Crystal  Symmetry  Theory  me* [m₀]
FeGeLi4O6  C2, No. 5  r2SCAN+U  5.60
N4NdPm2Sm  P2/m, No. 10  r2SCAN  0.13
Ba3Fe2O6  I4/mmm, No. 139  r2SCAN+U  1.20
AlGeI  Cmcm  r2SCAN+rVV10  0.32
ordered Sr0.5Ca0.5AgCl3  R3, No. 146  r2SCAN+rVV10  0.43
SnH4  C2/c  r2SCAN+rVV10  0.54
ordered Ba0.5Sr0.5S  P4/mmm, No. 123  r2SCAN+rVV10  0.44
VHTeSe  R3m  r2SCAN+rVV10  0.83
ZnAlF5·2H2O  Imma, No. 74  r2SCAN  0.54
MnO6PaSb  P-31c, No. 163  r2SCAN+U  26.00
IrMgO6Sr2  Fm-3m, No. 225  r2SCAN  0.88
In2O4Sr  Fd-3m, No. 227  r2SCAN  0.31